monoclinic HfO2 (P21/c), Ca on Hf's site next to a vacancy of O, on the O site with 3 Hf neighbours at a mean 2.08 Å, net spin 0 μB at charge 0 and 1 μB at charge -1, in a metastable form at charge -1; HISS + one-dimensional multiphonon theory with HSE06 coupling (remark: from an extrapolated curve; such values missed their lab check badly, and real capture can be far faster); electron trapping cross-section at 300 K, direct multiphonon mechanism, trap charge 0 before capture: 9.4e-15 cm²
orthorhombic iridium monosilicide (IrSi) (Pnma), interstitial S, lowest-energy site, S coordinated by 1 Si and 3 Ir, host Si pushed off lattice sites, S from H2S with H2 released; PBEsol on rescaled r2SCAN geometries (remark: not checked against measurements); solution energy E_sol excluding zero-point energy: 3.04 eV; ZPE-corrected solution energy (ZPE from r2SCAN): 2.99 eV